Computed values

Task: estimate the r²SCAN+rVV10 result for LiBeB2N3 in Cmcm, orthorhombic.
Answer: theoretical density 2.13 g/cm3, energy relative to competing phases 12 meV per atom and atomization energy per atom 5.88 eV atom⁻¹

Task: estimate the r2SCAN result for Li4Cu2SbAs in P-4m2, tetragonal.
Answer: theoretical density 5.08 g/cm3 and atomization energy per atom 2.94 eV atom⁻¹

Measurements on TiH4As2O9 (α, P21/c) find a density of 3.34 g/cm³.
Task: estimate the r2SCAN result for TiH4As2O9 in I4, tetragonal.
Answer: theoretical density 3.36 g/cm3, energy relative to competing phases 43 meV per atom and atomization energy per atom 4.38 eV atom⁻¹

In experiments on Mn2O3 (phase not stated), the density is 4.94 g/cm³.
Task: estimate the r²SCAN+U result for Mn2O3 in C2/c, monoclinic.
Answer: theoretical density 5.05 g/cm3

Q: What does r²SCAN+rVV10 give for LiCdPS4 in I-4, tetragonal?
A: The theoretical density is 2.87 g/cm3, the energy relative to competing phases is 12 meV per atom and the atomization energy per atom is 3.43 eV atom⁻¹.

Task: estimate the r2SCAN result for KNa2Sb in Fm-3m, cubic.
Answer: theoretical density 2.99 g/cm3, energy relative to competing phases -6 meV per atom and atomization energy per atom 1.98 eV atom⁻¹

Task: estimate the r2SCAN result for LiBiTi2O6 in P1, triclinic.
Answer: theoretical density 5.32 g/cm3, energy relative to competing phases 54 meV per atom and atomization energy per atom 5.67 eV atom⁻¹

Task: estimate the r2SCAN result for MgRh4Al3 in I4/mmm.
Answer: theoretical density 7.94 g/cm3, energy relative to competing phases -4 meV per atom and DOS(EF) 0.17 per eV per atom

Q: What does r2SCAN give for Ac2ZnO4 in P4/nmm, tetragonal?
A: The theoretical density is 8.84 g/cm3 and the atomization energy per atom is 5.86 eV atom⁻¹.

Task: estimate the r2SCAN result for PaBO4 in I4_1/amd, tetragonal.
Answer: theoretical density 7.73 g/cm3, energy relative to competing phases 12 meV per atom and atomization energy per atom 7.28 eV atom⁻¹

Q: What does r2SCAN give for BaTeS3 in R3c, rhombohedral?
A: The theoretical density is 3.90 g/cm3, the energy relative to competing phases is 43 meV per atom and the atomization energy per atom is 3.66 eV atom⁻¹.

Task: estimate the PBE result for Zr4ReGa3 in I4/mcm, tetragonal.
Answer: theoretical density 8.48 g/cm3, energy relative to competing phases 77 meV per atom, atomization energy per atom 5.54 eV atom⁻¹ and DOS(EF) 0.96 per eV per atom

Task: estimate the PBE result for LiSrBiTe in I4/mmm, tetragonal.
Answer: theoretical density 5.92 g/cm3, energy relative to competing phases 37 meV per atom, atomization energy per atom 3.07 eV atom⁻¹ and DOS(EF) 0.23 per eV per atom

Q: What does r2SCAN give for Sr3BP3 in P63/m?
A: The theoretical density is 3.19 g/cm3, the energy relative to competing phases is 152 meV per atom and the atomization energy per atom is 4.07 eV atom⁻¹.

Q: What does r2SCAN give for ScAu2Bi in P4/mmm, tetragonal?
A: The theoretical density is 12.93 g/cm3, the energy relative to competing phases is 233 meV per atom, the atomization energy per atom is 3.71 eV atom⁻¹ and the DOS(EF) is 0.46 per eV per atom.

Task: estimate the r2SCAN result for ZrBeB in Pmma, orthorhombic.
Answer: theoretical density 5.22 g/cm3, energy relative to competing phases 38 meV per atom, atomization energy per atom 5.84 eV atom⁻¹ and DOS(EF) 0.29 per eV per atom